At the ωB97M-V/SMD//B3LYP-D4 with 12 explicit outer waters level, the [Ni(OH)₂(H₂O)₄]⁺(aq)/[Ni(OH)₂(H₂O)₄](aq) half-cell (remark: the method's mean absolute error on like measurements is 0.19 V) shows a standard half-cell reduction potential versus SHE of 1.86 V.